Relaxed structures from a DFT study of an As vacancy near the interface of HfO2 on In-terminated InAs(001)

They can include metastable forms and reference structures, such as a clean host or a free molecule. Learned potentials proposed many of the starting structures, and made any amorphous part.

A periodic cell (As39H2Hf42In48O95, charge -1), relaxed in r2SCAN:
226
Lattice="12.2171 0 0 0 12.2171 0 -0.5656 0.4822 28.2393" pbc="T T T"
O 0.879 0.728 0.039
In 5.902 3.264 0.238
In 12.042 2.75 0.257
In 8.617 6.892 0.418
In 9.285 11.889 0.463
In 2.857 0.109 0.748
In 2.767 6.519 0.783
As 1.205 4.63 1.734
As 7.377 4.905 1.734
As 10.643 7.978 1.653
As 7.349 10.777 1.81
As 10.374 1.603 1.869
As 4.546 8.02 1.897
As 4.553 1.682 1.957
As 1.308 10.676 2.042
In 11.909 6.238 3.239
In 2.885 3.252 3.303
In 8.862 3.294 3.296
In 8.983 9.272 3.324
In 11.997 0.103 3.401
In 5.933 6.342 3.435
In 5.963 0.101 3.465
In 2.887 9.255 3.538
As 1.352 1.687 4.835
As 7.45 1.719 4.907
As 10.437 4.749 4.851
As 4.331 4.817 4.891
As 1.268 7.672 4.885
As 10.452 10.805 4.923
As 7.479 7.825 4.998
As 4.421 10.823 5
In 12.021 3.216 6.342
In 8.95 0.143 6.43
In 2.843 0.16 6.422
In 5.874 3.258 6.381
In 11.996 9.24 6.441
In 2.81 6.277 6.516
In 9.041 6.287 6.512
In 5.86 9.288 6.586
As 4.378 1.695 7.913
As 10.485 1.714 7.883
As 7.357 4.814 7.924
As 1.327 10.806 7.921
As 1.278 4.705 7.967
As 7.503 10.798 8.013
As 10.679 7.664 8.127
As 4.173 7.884 8.14
In 2.852 3.207 9.446
In 8.946 3.272 9.353
In 11.982 12.344 9.364
In 5.908 12.377 9.415
In 5.814 6.321 9.491
In 9.047 9.208 9.522
In 0.085 6.186 9.864
In 2.569 9.409 9.863
As 7.442 1.741 10.841
As 1.253 1.671 10.909
As 10.361 4.765 10.99
As 4.231 4.852 11.006
As 10.682 10.697 10.97
As 4.452 10.871 10.998
As 7.394 7.775 11.061
In 2.204 6.298 12.167
In 8.926 12.216 12.183
In 5.996 3.407 12.338
In 2.882 0.228 12.391
In 11.843 3.137 12.406
In 0.504 9.446 12.355
In 8.977 6.337 12.637
In 5.852 9.286 12.627
As 4.544 1.743 13.691
As 10.159 1.638 13.763
As 7.678 10.748 13.903
As 1.16 4.559 14.004
As 10.812 7.731 13.997
As 4.003 7.889 13.989
As 7.337 4.783 14.162
As 1.584 11.136 14.248
In 6.014 12.353 15.105
In 3.041 3.178 15.208
In 11.838 0.434 15.292
In 5.434 6.149 15.376
In 8.492 2.76 15.502
In 11.474 5.59 15.485
In 9.494 9.43 15.541
In 3.251 9.691 15.894
O 11.095 10.808 16.032
O 10.059 4.154 16.128
O 3.853 4.909 16.066
O 5.173 10.802 16.208
O 6.689 1.699 16.44
O 2.717 1.724 16.601
O -0.15 2.005 16.785
H 8.352 9.235 16.826
O 9.412 1.72 17.185
O 1.581 9.267 17.298
O 5.599 6.359 17.588
O 8.446 6.523 17.639
O 10.941 8.332 17.578
O 11.787 5.369 17.683
Hf -0.266 10.102 17.716
Hf 10.711 3.235 17.813
O 4.135 9.05 17.791
Hf 1.452 1.697 18.02
Hf 3.873 5.305 18.06
Hf 5.682 10.367 18.158
Hf 5.843 1.824 18.266
O 4.705 3.376 18.299
O 0.795 11.948 18.29
O 2.281 3.925 18.548
Hf 10.245 6.722 18.5
O 7.539 11.4 18.5
O 4.91 12.294 18.482
O 10.127 10.896 18.607
O 2.297 6.55 18.696
Hf 9.085 0.501 18.783
Hf 7.068 6.807 18.938
O 6.928 8.887 18.941
Hf 2.58 8.686 19.059
O 0.11 3.093 19.202
O 9.755 4.597 19.157
O 7.554 2.036 19.265
Hf 0.767 5.161 19.427
O 10.03 2.126 19.641
O 2.605 1.3 19.672
O 0.47 9.62 19.668
Hf 8.643 9.964 19.701
O 2.909 10.596 19.747
O 9.022 7.789 19.852
O 4.364 5.129 20.044
O 11.76 6.862 19.979
O 7.234 5.092 20.058
Hf 3.474 3.232 20.222
O 4.344 7.922 20.178
O 5.351 10.46 20.23
Hf 8.466 3.514 20.312
O 5.05 1.904 20.419
Hf 1.222 11.504 20.384
Hf 4.242 12.132 20.448
O 11.73 12.529 20.573
O 8.998 11.856 20.73
O 2.138 4.916 20.983
Hf 11.532 2.384 21.099
O 1.841 7.869 21.11
O 10.222 9.543 21.23
Hf -0.056 8.422 21.26
O -0.295 4.542 21.39
Hf 3.456 6.521 21.402
O 6.876 7.321 21.481
Hf 5.609 8.913 21.497
O 7.67 9.779 21.685
O 1.227 2.527 21.82
O 2.649 12.176 21.818
O 5.804 12.356 21.895
O 9.716 3.243 21.987
O 6.965 3.303 22.019
O 8.878 5.864 22.034
Hf 8.873 7.969 22.002
Hf 10.566 11.518 22.072
O 0.398 10.459 22.166
O 3.728 2.929 22.271
Hf 6.9 5.322 22.319
O 4.994 5.627 22.506
Hf 5.506 1.976 22.585
O 10.856 7.456 22.648
O 11.182 1.175 22.706
Hf 10.558 5.105 22.805
O 4.216 8.073 22.774
Hf 1.415 4.473 22.876
Hf 7.152 11.417 23.147
Hf 2.317 1.458 23.212
O 5.583 10.117 23.233
O 2.726 5.892 23.308
O 9.03 12.267 23.402
O 0.084 5.642 23.831
Hf 9.828 1.954 23.973
O 8.602 8.073 23.969
O 10.832 10.627 24.042
O 4.082 1.062 24.088
O 6.697 1.074 24.08
O 11.089 3.521 24.128
O 1.016 0.43 24.345
O 1.881 3.168 24.314
O 6.86 5.361 24.335
Hf 4.523 6.156 24.42
Hf 0.716 10.597 24.364
Hf 4.259 9.266 24.556
O 9.826 5.75 24.676
O 0.385 8.593 24.7
O 2.738 10.588 24.711
Hf 10.591 7.838 24.799
O 8.381 3.038 24.882
O 7.756 10.547 24.958
O 5.759 7.826 25.06
O 3.188 7.659 25.26
O 4.133 4.546 25.406
O 10.63 0.959 25.522
Hf 11.582 4.817 25.716
Hf 7.474 8.594 25.719
Hf 9.61 11.213 25.658
Hf 7.001 1.834 25.944
Hf 8.252 4.885 25.881
O 9.707 9.141 26.043
Hf 3.909 12.26 25.994
Hf 1.349 7.379 26.111
O 5.042 10.443 26.056
O 1.374 5.346 26.187
O 11.527 6.829 26.25
Hf 0.338 1.007 26.29
Hf 2.539 3.674 26.285
O 0.205 11.114 26.317
O 2.423 1.45 26.489
O 0.262 3.13 26.572
O 8.093 6.769 26.614
O 8.213 0.501 26.651
O 5.277 1.267 26.684
O 6.904 3.652 26.967
O 10.025 4.348 26.96
H 2.895 6.724 27.422
O 6.925 8.915 27.659
O 10.077 11.184 27.673
O 1.012 8.454 27.756
O 3.496 11.498 27.856
O 3.388 4.064 27.978
In -0.413 10.018 28.182
In 5.169 10.107 28.225

A periodic cell (As39H2Hf42In48O95, charge +3), relaxed in r2SCAN:
226
Lattice="12.2171 0 0 0 12.2171 0 -0.5656 0.4822 28.2393" pbc="T T T"
O 0.836 0.735 0.029
In 12.005 2.755 0.22
In 5.894 3.259 0.191
In 8.615 6.882 0.398
In 9.28 11.899 0.457
In 2.859 0.142 0.669
In 2.752 6.532 0.75
As 10.667 7.952 1.599
As 1.202 4.623 1.683
As 7.376 4.89 1.698
As 7.347 10.778 1.789
As 10.357 1.62 1.851
As 4.57 1.67 1.913
As 4.534 8.033 1.85
As 1.327 10.704 1.996
In 2.902 3.25 3.198
In 11.884 6.191 3.169
In 9.037 9.288 3.216
In 12 0.119 3.317
In 8.844 3.291 3.263
In 5.891 6.328 3.328
In 5.971 0.107 3.427
In 2.923 9.308 3.474
As 1.36 1.703 4.753
As 10.436 4.721 4.838
As 4.355 4.77 4.823
As 1.274 7.679 4.761
As 7.491 7.821 4.815
As 7.453 1.713 4.898
As 10.441 10.847 4.854
As 4.435 10.852 4.999
In 12.027 9.267 6.24
In 2.841 0.234 6.347
In 12.015 3.146 6.281
In 5.874 3.238 6.349
In 2.796 6.258 6.317
In 8.911 6.259 6.347
In 8.965 0.158 6.407
In 6.037 9.323 6.412
As 4.424 7.724 7.845
As 1.275 10.847 7.821
As 10.547 1.64 7.914
As 4.342 1.741 7.925
As 1.334 4.687 7.874
As 7.383 4.765 7.914
As 10.447 7.853 7.861
As 7.517 10.832 8.026
In 11.672 5.965 9.093
In 3.184 9.627 9.062
In 8.966 3.201 9.319
In 5.884 0.186 9.389
In 2.825 3.226 9.492
In 5.899 6.288 9.491
In 11.991 12.266 9.477
In 9.042 9.289 9.597
As 7.449 1.718 10.841
As 1.266 1.662 10.912
As 10.39 4.757 10.994
As 4.257 4.871 11.041
As 7.409 7.784 11.044
As 4.416 10.826 11.002
As 10.743 10.625 11.166
In 8.914 12.209 12.192
In 5.998 3.342 12.333
In 11.909 3.135 12.394
In 2.844 12.423 12.383
In 8.883 6.272 12.597
In 6.004 9.371 12.616
In 3.064 6.021 13.138
As 4.559 1.675 13.691
As 10.193 1.653 13.739
In 11.846 9.817 13.667
As 7.781 10.736 13.99
As 1.198 4.449 14.117
As 7.365 4.697 14.15
As 10.517 7.566 14.247
As 4.342 8.029 14.237
As 1.644 11.324 14.432
In 6.074 12.329 15.123
In 3.188 3.121 15.328
In 11.753 0.53 15.461
In 8.531 2.698 15.528
In 11.507 5.494 15.577
In 5.693 6.145 15.555
O 11.135 10.617 15.814
O 3.919 4.986 15.985
In 9.394 9.168 16.006
In 3.247 9.794 16.016
O 10.014 4.138 16.177
O 5.181 10.817 16.228
O 6.738 1.698 16.432
O 2.795 1.665 16.666
O -0.072 2.153 16.758
H 7.953 9.343 16.912
O 9.549 1.618 17.137
O 1.556 9.24 17.291
O 10.831 8.351 17.543
O 11.774 5.356 17.706
O 5.61 6.371 17.66
O 8.402 6.584 17.657
Hf -0.239 10.134 17.723
O 4.135 9.065 17.82
Hf 10.712 3.235 17.869
Hf 1.471 1.71 18.038
Hf 3.85 5.321 18.05
O 4.703 3.399 18.219
Hf 5.69 10.385 18.199
O 0.721 11.966 18.18
Hf 5.832 1.84 18.261
O 2.28 3.933 18.528
Hf 10.204 6.687 18.536
O 10.096 10.871 18.481
O 7.527 11.404 18.524
O 4.909 12.306 18.479
O 2.282 6.556 18.677
Hf 9.078 0.498 18.777
Hf 7.058 6.825 19.042
Hf 2.58 8.684 19.094
O 6.895 8.904 19.061
O 7.573 2.051 19.21
O 0.118 3.098 19.217
O 9.737 4.622 19.165
Hf 0.771 5.173 19.456
O 10.022 2.143 19.627
O 0.439 9.623 19.642
O 2.594 1.314 19.683
Hf 8.643 9.968 19.73
O 2.867 10.638 19.693
O 9.015 7.776 19.867
O 4.361 5.141 20.011
O 11.753 6.881 19.955
O 7.225 5.077 20.075
Hf 3.482 3.249 20.222
O 4.331 7.93 20.172
O 5.298 10.481 20.244
Hf 8.45 3.504 20.329
O 5.065 1.934 20.375
Hf 1.209 11.49 20.439
Hf 4.224 12.163 20.447
O 11.742 12.545 20.531
O 9.05 11.846 20.676
O 2.151 4.918 20.984
Hf 11.542 2.386 21.106
O 1.837 7.881 21.091
O 10.228 9.542 21.208
Hf -0.073 8.421 21.265
O -0.29 4.562 21.375
Hf 3.466 6.529 21.416
O 6.874 7.313 21.462
Hf 5.617 8.929 21.489
O 7.677 9.793 21.691
O 1.225 2.539 21.826
O 2.636 12.164 21.822
O 5.794 12.38 21.89
O 9.726 3.24 21.979
O 6.982 3.293 22.022
O 8.875 5.866 22.038
Hf 8.87 7.97 22.023
O 0.397 10.46 22.148
Hf 10.565 11.524 22.08
O 3.73 2.914 22.25
Hf 6.903 5.314 22.341
O 4.994 5.607 22.499
Hf 5.51 1.98 22.602
O 10.854 7.458 22.639
O 11.199 1.163 22.697
Hf 10.56 5.108 22.802
O 4.229 8.067 22.761
Hf 1.417 4.48 22.885
Hf 2.312 1.464 23.22
O 5.574 10.12 23.217
Hf 7.132 11.431 23.185
O 2.731 5.896 23.31
O 9.01 12.293 23.331
O 0.084 5.653 23.824
Hf 9.824 1.959 23.955
O 8.599 8.071 23.976
O 10.824 10.646 24.026
O 4.077 1.072 24.088
O 6.683 1.071 24.097
O 11.1 3.518 24.108
O 1.893 3.17 24.315
O 6.847 5.359 24.346
O 1.019 0.433 24.35
Hf 4.534 6.15 24.427
Hf 0.712 10.599 24.381
Hf 4.257 9.265 24.546
O 9.828 5.744 24.671
O 0.376 8.593 24.685
O 2.732 10.585 24.715
Hf 10.591 7.833 24.81
O 8.382 3.035 24.873
O 7.772 10.556 24.96
O 5.761 7.831 25.052
O 3.195 7.656 25.248
O 4.14 4.547 25.423
O 10.617 0.958 25.506
Hf 11.588 4.818 25.704
Hf 7.47 8.599 25.717
Hf 9.624 11.213 25.681
Hf 8.259 4.884 25.88
Hf 7.008 1.837 25.956
O 9.72 9.143 26.047
O 5.061 10.455 26.028
Hf 3.921 12.263 25.986
Hf 1.355 7.378 26.087
O 1.378 5.347 26.171
O 11.531 6.824 26.25
Hf 0.32 1.021 26.279
Hf 2.538 3.677 26.29
O 0.172 11.115 26.306
O 2.417 1.436 26.522
O 0.267 3.132 26.555
O 8.099 6.773 26.6
O 8.218 0.494 26.651
O 5.274 1.286 26.688
O 6.917 3.655 26.967
O 10.032 4.341 26.957
H 2.901 6.721 27.404
O 1.017 8.46 27.731
O 6.924 8.912 27.659
O 10.073 11.177 27.694
O 3.511 11.486 27.842
O 3.366 4.07 27.995
In -0.41 10.008 28.163
In 5.177 10.113 28.193

A periodic cell (As39H2Hf42In48O95, charge +2, net moment 1 μB), relaxed in r2SCAN:
226
Lattice="12.2171 0 0 0 12.2171 0 -0.5656 0.4822 28.2393" pbc="T T T"
O 0.845 0.73 0.03
In 12.012 2.751 0.224
In 5.897 3.252 0.192
In 8.618 6.879 0.399
In 9.287 11.893 0.454
In 2.864 0.135 0.675
In 2.759 6.523 0.753
As 10.672 7.948 1.6
As 1.209 4.616 1.692
As 7.379 4.885 1.7
As 7.355 10.772 1.791
As 10.365 1.612 1.854
As 4.574 1.665 1.917
As 4.541 8.025 1.854
As 1.331 10.697 1.999
In 2.905 3.24 3.215
In 11.892 6.19 3.176
In 9.041 9.278 3.226
In 12.006 0.111 3.328
In 8.849 3.283 3.267
In 5.899 6.321 3.341
In 5.976 0.1 3.43
In 2.923 9.295 3.479
As 1.365 1.69 4.77
As 10.444 4.713 4.836
As 4.357 4.765 4.833
As 1.275 7.675 4.774
As 7.501 7.81 4.829
As 7.459 1.704 4.9
As 10.448 10.836 4.862
As 4.44 10.841 4.995
In 12.018 3.144 6.296
In 2.796 6.252 6.336
In 12.029 9.26 6.269
In 8.969 0.147 6.415
In 2.848 0.209 6.363
In 5.879 3.228 6.359
In 8.932 6.248 6.363
In 6.034 9.315 6.421
As 4.427 7.717 7.849
As 1.291 10.825 7.848
As 10.549 1.632 7.918
As 4.348 1.723 7.925
As 1.331 4.68 7.884
As 7.398 4.753 7.912
As 10.463 7.833 7.888
As 7.52 10.819 8.026
In 3.168 9.572 9.128
In 11.716 5.978 9.167
In 8.965 3.187 9.336
In 5.892 0.174 9.398
In 2.859 3.238 9.494
In 5.885 6.248 9.49
In 12.007 12.273 9.485
In 9.029 9.266 9.607
As 1.262 1.688 10.912
As 7.445 1.708 10.857
As 10.376 4.744 11.01
As 4.245 4.883 11.038
As 4.429 10.82 11.013
As 7.377 7.78 11.051
As 10.747 10.613 11.148
In 8.927 12.201 12.201
In 5.969 3.357 12.33
In 11.924 3.164 12.441
In 2.835 12.421 12.363
In 8.864 6.275 12.602
In 2.645 6.448 12.616
In 5.972 9.346 12.673
In 11.897 9.745 13.575
As 4.532 1.681 13.682
As 10.185 1.663 13.74
As 1.239 4.586 14.029
As 7.766 10.749 13.998
As 7.327 4.709 14.154
As 4.243 7.986 14.176
As 10.502 7.571 14.255
As 1.643 11.294 14.406
In 6.048 12.347 15.122
In 3.122 3.176 15.243
In 11.773 0.511 15.412
In 8.513 2.722 15.521
In 11.535 5.478 15.549
In 5.575 6.137 15.499
O 11.149 10.638 15.833
In 9.402 9.231 15.971
In 3.272 9.746 15.982
O 3.91 4.932 16.06
O 10.03 4.141 16.159
O 5.179 10.823 16.233
O 6.71 1.709 16.439
O 2.759 1.731 16.625
O -0.11 2.1 16.775
H 8.001 9.353 16.95
O 9.487 1.66 17.157
O 1.57 9.245 17.291
O 10.838 8.371 17.547
O 8.416 6.579 17.649
O 11.778 5.362 17.698
O 5.607 6.362 17.651
Hf -0.227 10.142 17.713
O 4.144 9.057 17.82
Hf 10.701 3.24 17.858
Hf 1.474 1.735 18.027
Hf 3.865 5.308 18.077
Hf 5.691 10.382 18.194
O 0.75 11.963 18.207
Hf 5.832 1.833 18.272
O 4.697 3.382 18.29
Hf 10.218 6.702 18.517
O 10.105 10.893 18.493
O 7.527 11.408 18.53
O 4.905 12.302 18.49
O 2.275 3.921 18.555
O 2.288 6.548 18.69
Hf 9.076 0.505 18.784
Hf 7.062 6.821 19.013
O 6.902 8.899 19.049
Hf 2.586 8.68 19.087
O 7.56 2.048 19.241
O 0.107 3.104 19.211
O 9.735 4.623 19.161
Hf 0.768 5.175 19.454
O 10.019 2.145 19.636
O 0.445 9.631 19.64
O 2.584 1.287 19.676
Hf 8.651 9.968 19.719
O 2.882 10.616 19.716
O 9.024 7.78 19.863
O 11.757 6.884 19.953
O 4.357 5.127 20.052
O 7.225 5.084 20.074
Hf 3.47 3.239 20.243
O 4.338 7.92 20.176
O 5.315 10.473 20.247
Hf 8.452 3.511 20.331
O 5.046 1.914 20.411
Hf 1.219 11.515 20.401
Hf 4.23 12.147 20.457
O 11.734 12.546 20.536
O 9.043 11.846 20.69
O 2.139 4.931 20.995
Hf 11.542 2.388 21.102
O 1.839 7.885 21.094
O 10.232 9.547 21.207
Hf -0.066 8.432 21.257
O -0.293 4.558 21.381
Hf 3.462 6.53 21.423
O 6.881 7.315 21.471
Hf 5.62 8.921 21.49
O 7.684 9.789 21.688
O 1.241 2.542 21.81
O 2.639 12.171 21.823
O 5.804 12.367 21.897
O 9.725 3.239 21.987
O 6.977 3.298 22.024
O 8.878 5.863 22.038
Hf 8.876 7.97 22.013
O 0.402 10.47 22.144
Hf 10.577 11.525 22.074
O 3.735 2.931 22.277
Hf 6.902 5.319 22.338
O 4.998 5.628 22.515
Hf 5.511 1.976 22.6
O 10.859 7.46 22.635
O 11.21 1.169 22.701
Hf 10.561 5.108 22.804
O 4.221 8.08 22.764
Hf 1.417 4.482 22.89
Hf 2.317 1.466 23.216
O 5.592 10.113 23.225
Hf 7.148 11.425 23.17
O 2.732 5.895 23.323
O 9.026 12.288 23.348
O 0.084 5.657 23.828
Hf 9.833 1.959 23.956
O 8.607 8.07 23.973
O 10.835 10.639 24.026
O 4.08 1.066 24.088
O 6.694 1.07 24.092
O 11.107 3.52 24.113
O 1.886 3.167 24.319
O 6.857 5.355 24.348
O 1.027 0.432 24.352
Hf 4.534 6.149 24.438
Hf 0.722 10.599 24.366
Hf 4.265 9.265 24.547
O 9.831 5.745 24.674
O 0.388 8.594 24.684
O 2.741 10.585 24.714
Hf 10.599 7.834 24.802
O 8.392 3.033 24.878
O 7.779 10.553 24.958
O 5.768 7.827 25.054
O 3.203 7.658 25.258
O 4.144 4.541 25.428
O 10.626 0.959 25.509
Hf 11.592 4.818 25.708
Hf 7.479 8.598 25.713
Hf 9.63 11.211 25.67
Hf 8.261 4.883 25.878
Hf 7.014 1.833 25.95
O 9.726 9.141 26.043
O 5.067 10.455 26.032
Hf 3.925 12.26 25.985
Hf 1.359 7.378 26.088
O 1.382 5.346 26.173
O 11.536 6.827 26.248
Hf 0.327 1.014 26.28
Hf 2.54 3.673 26.292
O 0.185 11.113 26.303
O 2.424 1.435 26.524
O 0.272 3.13 26.56
O 8.102 6.77 26.602
O 8.223 0.493 26.65
O 5.28 1.283 26.686
O 6.918 3.652 26.965
O 10.038 4.341 26.962
H 2.906 6.715 27.406
O 1.024 8.456 27.735
O 6.931 8.911 27.657
O 10.081 11.175 27.686
O 3.515 11.483 27.843
O 3.369 4.065 27.997
In -0.403 10.008 28.158
In 5.184 10.11 28.196

A periodic cell (As39H2Hf42In48O95, charge +2, net moment 1 μB), relaxed in r2SCAN:
226
Lattice="12.2171 0 0 0 12.2171 0 -0.5656 0.4822 28.2393" pbc="T T T"
O 0.834 0.726 0.045
In 11.993 2.752 0.217
In 5.892 3.248 0.155
In 8.607 6.88 0.4
In 9.292 11.894 0.435
In 2.872 0.159 0.642
In 2.748 6.529 0.755
As 10.666 7.953 1.597
As 1.195 4.62 1.692
As 7.353 4.886 1.692
As 7.355 10.785 1.785
As 10.353 1.612 1.855
As 4.568 1.677 1.915
As 4.532 8.035 1.853
As 1.324 10.716 1.98
In 2.886 3.241 3.223
In 11.886 6.198 3.182
In 9.036 9.284 3.227
In 11.993 0.113 3.333
In 8.83 3.292 3.256
In 5.878 6.321 3.341
In 5.984 0.111 3.434
In 2.929 9.324 3.473
As 1.346 1.699 4.776
As 10.421 4.722 4.825
As 4.339 4.771 4.834
As 1.275 7.697 4.756
As 7.481 7.816 4.819
As 7.445 1.726 4.903
As 10.434 10.843 4.867
As 4.432 10.87 4.991
In 11.994 3.159 6.306
In 2.787 6.268 6.346
In 12.024 9.266 6.271
In 2.851 0.242 6.384
In 8.953 0.16 6.423
In 5.862 3.241 6.384
In 8.899 6.24 6.37
In 6.023 9.323 6.425
As 1.294 10.841 7.825
As 10.518 1.659 7.921
As 1.308 4.699 7.882
As 7.361 4.77 7.939
As 4.414 7.735 7.851
As 10.437 7.831 7.852
As 4.33 1.762 7.96
As 7.487 10.844 8.018
In 3.172 9.608 9.132
In 11.67 5.98 9.161
In 5.892 0.21 9.437
In 8.931 3.191 9.379
In 2.84 3.291 9.548
In 5.839 6.258 9.543
In 11.993 12.276 9.459
In 9.021 9.284 9.572
As 1.256 1.676 10.911
As 7.433 1.72 10.925
As 10.354 4.761 11.016
As 7.393 7.784 11.045
As 4.427 10.843 11.018
As 4.105 5.023 11.105
As 10.792 10.557 11.071
In 9.012 12.167 12.23
In 5.873 3.419 12.333
In 11.951 3.198 12.441
In 2.773 12.366 12.428
In 8.882 6.31 12.665
In 2.403 6.746 12.661
In 5.96 9.328 12.671
In 0.281 9.039 12.818
As 4.476 1.69 13.665
As 10.214 1.687 13.728
As 1.233 4.664 14.019
As 7.736 10.769 13.979
As 7.315 4.696 14.142
As 10.585 7.631 14.197
As 4.256 7.982 14.202
As 1.504 11.034 14.27
In 6.011 12.372 15.113
In 3.076 3.199 15.236
In 11.793 0.434 15.342
In 8.509 2.703 15.521
In 11.486 5.504 15.532
In 5.573 6.119 15.498
In 9.481 9.349 15.856
In 3.255 9.764 15.975
O 10.03 4.119 16.148
O 3.903 4.928 16.066
O 11.078 10.796 16.054
O 5.171 10.841 16.23
O 6.689 1.717 16.433
O 2.713 1.729 16.593
O -0.145 2.017 16.783
H 8.119 9.335 16.912
O 9.437 1.67 17.188
O 1.576 9.264 17.317
O 10.861 8.371 17.546
O 5.612 6.351 17.648
O 11.774 5.362 17.691
O 8.43 6.553 17.653
Hf 10.7 3.22 17.847
O 4.143 9.071 17.821
Hf -0.238 10.139 17.755
Hf 1.458 1.712 18.026
Hf 3.864 5.307 18.082
Hf 5.698 10.379 18.186
Hf 5.843 1.835 18.28
O 4.692 3.374 18.297
O 0.786 11.953 18.277
Hf 10.231 6.718 18.508
O 7.54 11.404 18.536
O 4.915 12.303 18.493
O 2.275 3.926 18.553
O 10.121 10.889 18.622
O 2.289 6.55 18.701
Hf 9.089 0.494 18.815
Hf 7.073 6.813 19.001
O 6.911 8.89 19.02
Hf 2.588 8.684 19.092
O 0.109 3.09 19.207
O 9.745 4.607 19.16
O 7.561 2.043 19.265
Hf 0.765 5.168 19.446
O 10.028 2.135 19.65
O 2.597 1.297 19.678
O 0.464 9.624 19.683
Hf 8.642 9.963 19.739
O 2.898 10.606 19.752
O 9.028 7.781 19.868
O 11.761 6.879 19.964
O 4.36 5.125 20.055
O 7.228 5.081 20.08
Hf 3.468 3.231 20.237
O 4.34 7.916 20.183
O 5.337 10.469 20.242
Hf 8.465 3.512 20.332
O 5.051 1.915 20.419
Hf 1.226 11.513 20.413
Hf 4.24 12.14 20.455
O 11.725 12.53 20.566
O 8.995 11.854 20.761
O 2.137 4.922 20.997
Hf 11.541 2.379 21.11
O 1.843 7.869 21.119
O 10.227 9.539 21.246
Hf -0.056 8.42 21.273
O -0.292 4.548 21.388
Hf 3.462 6.52 21.423
O 6.879 7.309 21.475
Hf 5.616 8.913 21.492
O 7.676 9.769 21.701
O 1.235 2.534 21.825
O 2.651 12.178 21.831
O 5.808 12.364 21.893
O 9.728 3.234 21.999
O 6.978 3.296 22.031
O 8.88 5.853 22.045
Hf 8.878 7.957 22.017
Hf 10.574 11.516 22.089
O 0.408 10.467 22.171
O 3.731 2.928 22.28
Hf 6.9 5.316 22.33
O 4.996 5.618 22.523
Hf 5.513 1.979 22.59
O 10.859 7.444 22.65
O 11.202 1.167 22.716
Hf 10.567 5.104 22.809
O 4.226 8.072 22.775
Hf 1.42 4.474 22.891
Hf 7.159 11.417 23.137
Hf 2.324 1.463 23.218
O 5.587 10.122 23.223
O 2.736 5.885 23.332
O 9.041 12.265 23.424
O 0.091 5.65 23.837
Hf 9.837 1.961 23.967
O 8.609 8.06 23.98
O 10.847 10.625 24.045
O 4.083 1.069 24.103
O 6.697 1.07 24.08
O 11.111 3.519 24.127
O 1.895 3.166 24.331
O 1.032 0.435 24.364
O 6.859 5.358 24.35
Hf 4.536 6.15 24.442
Hf 0.735 10.597 24.363
Hf 4.271 9.266 24.545
O 9.835 5.743 24.683
O 0.394 8.593 24.691
O 2.751 10.59 24.716
Hf 10.6 7.836 24.805
O 8.392 3.037 24.883
O 7.762 10.539 24.947
O 5.767 7.829 25.06
O 3.204 7.661 25.265
O 10.628 0.962 25.527
O 4.146 4.555 25.463
Hf 9.609 11.212 25.639
Hf 11.594 4.819 25.714
Hf 7.482 8.596 25.71
Hf 7.007 1.832 25.934
Hf 8.258 4.888 25.869
O 9.719 9.144 26.045
O 5.069 10.461 26.035
Hf 3.93 12.261 25.982
Hf 1.361 7.378 26.089
O 1.382 5.347 26.188
Hf 0.322 1.005 26.283
Hf 2.534 3.673 26.296
O 11.537 6.829 26.252
O 0.217 11.114 26.316
O 8.209 0.491 26.642
O 2.425 1.428 26.552
O 0.277 3.128 26.572
O 8.1 6.768 26.611
O 5.275 1.297 26.694
O 6.916 3.653 26.959
O 10.042 4.338 26.971
H 2.912 6.71 27.42
O 1.021 8.456 27.739
O 6.93 8.915 27.662
O 10.08 11.181 27.668
O 3.524 11.482 27.849
O 3.348 4.039 28.024
In -0.41 10.012 28.135
In 5.186 10.112 28.188
